| Compound | Symmetry | System | Functional | Remark | Result |
|---|---|---|---|---|---|
| monoclinic gallium(III) oxide | - | carbon-carbon pair (CO–CO), in its lowest form at each charge | DFT (r2SCAN) | not checked against measurements | defect relaxation volume in charge state +2 at EF = E_VBM 8.3 Å3; relaxation volume at charge +2, Fermi level at the bottom of the conduction band 22.7 Å3; biaxial strain coefficient of the formation energy ((001) plane, tensile strain positive) in charge state +2, Fermi energy at the valence-band maximum -53 meV/%; formation energy strain slope, uniaxial tension ∥ [100], q = +2, EF − E_VBM = 0 57 meV/% |
| ruthenium aluminide | Pm-3m | phosphorus interstitial defect (P_i) | DFT (r2SCAN) | a host atom left its site as it relaxed | point-defect relaxation volume from a 216-site supercell calculation 21.7 Å3; nearest defect atom–Al distance 2.16 Å; Q_Bader(P), defect atom -0.88 e |
| HZO | Pc | beryllium interstitial defect (Be_i), an ordered alloy, in the lowest form on its migration path | hybrid DFT (HSE06) | a rival form or path lies close; not checked against measurements | defect relaxation volume in charge state +2 at EF = E_VBM 4.7 Å3; relaxation volume at charge +2, Fermi level at the bottom of the conduction band 8.2 Å3 |
| beta-Si3N4 | P63/m | interstitial Fe, in the lowest form on its migration path | DFT (PBEsol) | not checked against measurements | relaxation volume in charge state 0 1.1 Å3 |
| silicon | - | indium-vacancy complex (InSi–VSi), in its lowest form at each charge | DFT (r2SCAN) | the spin is unsure | defect relaxation volume in charge state -1 at EF = E_VBM -11.5 Å3; relaxation volume at charge -1, Fermi level at the bottom of the conduction band -8.7 Å3; biaxial strain coefficient of the formation energy ((001) plane, tensile strain positive) in charge state -1, Fermi energy at the valence-band maximum 88 meV/%; strain derivative of the defect formation energy for uniaxial stress along [110] (tensile strain positive), charge state -1, EF at the VBM, minimum over defect orientations -20 meV/%; max. dE_f/dε over orientations (uniaxial stress ∥ [110], tensile ε > 0, q = -1, EF = E_VBM) 102 meV/% |
| zinc-blende SiGe | F-43m | manganese-on-silicon substitution (MnSi), an ordered alloy, in its lowest form at each charge | hybrid DFT (HSE06) | not checked against measurements | defect relaxation volume in charge state -1 at EF = E_VBM 7.5 Å3; relaxation volume at charge -1, Fermi level at the bottom of the conduction band 10.3 Å3; biaxial strain coefficient of the formation energy ((001) plane, tensile strain positive) in charge state -1, Fermi energy at the valence-band maximum -51 meV/%; strain derivative of the defect formation energy for uniaxial stress along [110] (tensile strain positive), charge state -1, EF at the VBM, minimum over defect orientations -53 meV/%; max. dE_f/dε over orientations (uniaxial stress ∥ [110], tensile ε > 0, q = -1, EF = E_VBM) 4 meV/% |
| hcp Ru | P63/mmc | Rh on Ru's site | DFT (r2SCAN) | the same calculation in PBEsol missed its lab check | Ω_rel 0.1 Å3; slope of the defect formation energy versus biaxial strain in the (001) plane (tensile positive) -1 meV/%; slope of defect formation energy vs. axial tensile strain, uniaxial stress in the [100] direction 0 meV/% |
| IGZO | P2/m | oxygen-site vacancy (VO), with its cations ordered, in its lowest form at each charge | DD-r²SCAN | not checked against measurements | relaxation volume in charge state 0 -4.6 Å3; slope of the defect formation energy versus biaxial strain in the (001) plane (tensile positive) for charge state 0 151 meV/%; formation energy change per unit tensile strain under [100] uniaxial stress, defect charge 0 50 meV/% |
| hafnium disilicide | Cmcm | chlorine-on-silicon substitution (ClSi), the 4c Si site whose nearest neighbor is Si at 2.39 Å | DFT (r2SCAN) | - | point-defect relaxation volume from a 216-site supercell calculation 7.6 Å3; nearest defect atom–Hf distance 2.61 Å; distance of the Cl defect atom from the centre of its site 0.48 Å; Q_Bader(Cl), defect atom -0.88 e |
| magnesium oxide | - | boron-vacancy pair (BMg–VMg), in its lowest form at each charge | hybrid DFT (HSE06) | not checked against measurements | defect relaxation volume in charge state +1 at EF = E_VBM 5.2 Å3; relaxation volume at charge +1, Fermi level at the bottom of the conduction band 15.6 Å3; min. slope of formation energy vs. (001) biaxial tensile strain across orientational variants of the defect, q = +1, EF = VBM -110 meV/%; maximum dE_f/dε over defect orientations for biaxial tensile strain in the (001) plane, q = +1, EF at the VBM -25 meV/%; strain derivative of the defect formation energy for uniaxial stress along [110] (tensile strain positive), charge state +1, EF at the VBM, minimum over defect orientations -87 meV/%; max. dE_f/dε over orientations (uniaxial stress ∥ [110], tensile ε > 0, q = +1, EF = E_VBM) 16 meV/% |
| carbon | Fd-3m | nitrogen-silicon pair (NC–SiC), in its lowest form at each charge | DFT (r2SCAN) | - | defect relaxation volume in charge state -1 at EF = E_VBM 10.7 Å3; relaxation volume at charge -1, Fermi level at the bottom of the conduction band 9.9 Å3; min. slope of formation energy vs. (001) biaxial tensile strain across orientational variants of the defect, q = -1, EF = VBM -657 meV/%; maximum dE_f/dε over defect orientations for biaxial tensile strain in the (001) plane, q = -1, EF at the VBM -301 meV/%; strain derivative of the defect formation energy for uniaxial stress along [110] (tensile strain positive), charge state -1, EF at the VBM, minimum over defect orientations -453 meV/%; max. dE_f/dε over orientations (uniaxial stress ∥ [110], tensile ε > 0, q = -1, EF = E_VBM) -106 meV/% |
| ditantalum nitride | P-31m | chlorine interstitial defect (Cl_i), most stable site, Cl takes a site of N and pushes that atom out, Cl next to 6 Ta and 1 N, host N displaced off the lattice sites | DFT (r2SCAN) | rough, from a coarse k-mesh | Ω_rel 14.7 Å3 |